DFT results

Crystal & Space group & Case & Functional & net magnetic moment of the simulation cell (spin only) [μB] & Highest spin magnetic moment among all atomic sites [μB] \\
\hline
orthorhombic magnesium vanadium oxide MgV$_{2}$O$_{6}$ & Amm2 & neutral vacant O site ($\mathrm{Va_{O}}$) (2-fold site), 36-atom cell & PW91 & 1.993 & 1.085 \\